We ran r2SCAN+U on titanium(III) oxide (Ti2O3) in Immm and found that its crystal density is 4.23 g/cm3 and its energy relative to competing phases is -40 meV per atom. As measured, Ti2O3 (R-3c) has a density of 4.486 g/cm³ (298 K).
We ran r2SCAN+rVV10 on RuVO5 in P2_1/c and found that its crystal density is 5.32 g/cm3, its energy relative to competing phases is 41 meV per atom and its cohesive energy per atom is 5.45 eV per atom.
We ran r2SCAN+U on NbV2O6 in P-1 and found that its crystal density is 4.34 g/cm3 and its energy relative to competing phases is 14 meV per atom.
We ran r2SCAN meta-GGA on Sc4InN5 in I4/mmm and found that its crystal density is 4.60 g/cm3, its energy relative to competing phases is 353 meV per atom and its cohesive energy per atom is 5.66 eV per atom.
We ran r2SCAN+rVV10 on Ag18Au4Cd16Zn11S10 in P-4m2 and found that its crystal density is 8.36 g/cm3, its energy relative to competing phases is 54 meV per atom, its cohesive energy per atom is 2.77 eV per atom and its density of states at the Fermi energy is 0.16 per eV per atom.
When Al2WN4 in Pc is calculated with r2SCAN meta-GGA, the crystal density is 5.36 g/cm3, the energy relative to competing phases is 155 meV per atom and the cohesive energy per atom is 5.88 eV per atom.
We ran r2SCAN+U on rhodium(III) oxide (Rh2O3) in R-3c (non-spin-polarized) and found that its crystal density is 7.97 g/cm3. In the lab, Rh2O3 (rhombohedral, R-3c) shows a density of 8.2 g/cm³.
We ran r2SCAN+rVV10 on MnTiTe2 in Pnma and found that its crystal density is 6.27 g/cm3, its energy relative to competing phases is 33 meV per atom, its cohesive energy per atom is 4.01 eV per atom and its density of states at the Fermi energy is 0.05 per eV per atom.
We ran r2SCAN meta-GGA on Pd3B2 in Pnnm and found that its crystal density is 9.35 g/cm3, its energy relative to competing phases is 94 meV per atom, its cohesive energy per atom is 5.09 eV per atom and its density of states at the Fermi energy is 0.28 per eV per atom.
We ran r2SCAN meta-GGA on W2Co3Be in P6_3/mmc and found that its crystal density is 12.96 g/cm3, its energy relative to competing phases is 78 meV per atom, its cohesive energy per atom is 5.65 eV per atom and its density of states at the Fermi energy is 0.95 per eV per atom.
We ran r2SCAN meta-GGA on Co2IrSn in P2_1/m and found that its crystal density is 12.59 g/cm3, its energy relative to competing phases is 223 meV per atom, its cohesive energy per atom is 4.86 eV per atom and its density of states at the Fermi energy is 0.46 per eV per atom.
When ScAlSiO5 in P21/c is calculated with r2SCAN meta-GGA, the crystal density is 3.30 g/cm3, the energy relative to competing phases is 162 meV per atom and the cohesive energy per atom is 6.55 eV per atom.
We ran r2SCAN meta-GGA on NbCrPt5 in Immm and found that its crystal density is 17.45 g/cm3, its energy relative to competing phases is 26 meV per atom, its cohesive energy per atom is 6.04 eV per atom and its density of states at the Fermi energy is 0.58 per eV per atom.
When Ag3AlGe2 in Pmma is calculated with r2SCAN meta-GGA, the crystal density is 7.27 g/cm3, the energy relative to competing phases is 49 meV per atom, the cohesive energy per atom is 3.32 eV per atom and the density of states at the Fermi energy is 0.21 per eV per atom.
We ran r2SCAN meta-GGA on Mn22GaB6 in Imm2 and found that its crystal density is 6.78 g/cm3, its energy relative to competing phases is 67 meV per atom, its cohesive energy per atom is 3.98 eV per atom and its density of states at the Fermi energy is 0.57 per eV per atom.
When Ge2Bi5 in C2/m is calculated with r2SCAN+rVV10, the crystal density is 8.26 g/cm3, the energy relative to competing phases is 96 meV per atom, the cohesive energy per atom is 2.88 eV per atom and the density of states at the Fermi energy is 0.07 per eV per atom.
When ScRu2Si2 in I4/mmm is calculated with r2SCAN meta-GGA, the crystal density is 6.43 g/cm3, the energy relative to competing phases is 26 meV per atom, the cohesive energy per atom is 6.04 eV per atom and the density of states at the Fermi energy is 0.48 per eV per atom.
When SrCuIn5 in Amm2 (non-spin-polarized) is calculated with r2SCAN meta-GGA, the crystal density is 6.72 g/cm3, the cohesive energy per atom is 2.83 eV per atom and the density of states at the Fermi energy is 0.311 per eV per atom.
When AuRuO2 in Cmc21 is calculated with r2SCAN meta-GGA, the crystal density is 10.89 g/cm3, the energy relative to competing phases is 80 meV per atom, the cohesive energy per atom is 4.66 eV per atom and the density of states at the Fermi energy is 0.33 per eV per atom.
When MgHfZn2 in P3m1 is calculated with r2SCAN meta-GGA, the crystal density is 8.06 g/cm3, the energy relative to competing phases is 86 meV per atom, the cohesive energy per atom is 2.88 eV per atom and the density of states at the Fermi energy is 0.40 per eV per atom.
We ran r2SCAN meta-GGA on CoNi3Si2 in P2_1/m and found that its crystal density is 7.64 g/cm3, its energy relative to competing phases is 1 meV per atom, its cohesive energy per atom is 5.15 eV per atom and its density of states at the Fermi energy is 0.35 per eV per atom.
When chalcopyrite zinc germanium arsenide is calculated with r2SCAN+rVV10, the crystal density is 5.37 g/cm3, the energy relative to competing phases is -64 meV per atom and the cohesive energy per atom is 3.18 eV per atom. Experiment gives it a density of 5.32 g/cm³ (chalcopyrite).
We ran r2SCAN+rVV10 on PtWSe4 in P312 and found that its crystal density is 9.04 g/cm3, its energy relative to competing phases is 10 meV per atom, its cohesive energy per atom is 4.74 eV per atom and its density of states at the Fermi energy is 0.04 per eV per atom.
When Ti3MnFe4Co4Si4 in Fm-3m is calculated with r2SCAN meta-GGA, the crystal density is 7.09 g/cm3, the energy relative to competing phases is 54 meV per atom, the cohesive energy per atom is 5.10 eV per atom and the density of states at the Fermi energy is 0.52 per eV per atom.
We ran r2SCAN meta-GGA on PrCoH in I4_1/amd and found that its crystal density is 6.46 g/cm3, its energy relative to competing phases is 156 meV per atom and its density of states at the Fermi energy is 0.28 per eV per atom.
When CuGaP in Imm2 is calculated with r2SCAN+rVV10, the crystal density is 5.34 g/cm3, the energy relative to competing phases is 70 meV per atom, the cohesive energy per atom is 3.84 eV per atom and the density of states at the Fermi energy is 0.18 per eV per atom.
When Ti2CoB6 in Pmma is calculated with r2SCAN meta-GGA, the crystal density is 4.93 g/cm3, the energy relative to competing phases is 101 meV per atom, the cohesive energy per atom is 6.40 eV per atom and the density of states at the Fermi energy is 0.35 per eV per atom.
We ran r2SCAN+U on potassium cuprate(III) (KCuO2) in Fd-3m and found that its crystal density is 4.64 g/cm3 and its energy relative to competing phases is 282 meV per atom.
We ran r2SCAN meta-GGA on InAl3N4 in Cm and found that its crystal density is 4.51 g/cm3, its energy relative to competing phases is 86 meV per atom and its cohesive energy per atom is 5.21 eV per atom.
When SrCuCrF6 in P21 is calculated with r2SCAN+U, the crystal density is 4.52 g/cm3 and the energy relative to competing phases is 45 meV per atom.
We ran r2SCAN meta-GGA on BaGa3SbO5 in P-1 and found that its crystal density is 5.23 g/cm3, its energy relative to competing phases is 68 meV per atom and its cohesive energy per atom is 4.75 eV per atom.
When Cd2Ga3P3Se2 in C2 is calculated with r2SCAN+rVV10, the crystal density is 4.93 g/cm3, the energy relative to competing phases is 80 meV per atom and the cohesive energy per atom is 3.30 eV per atom.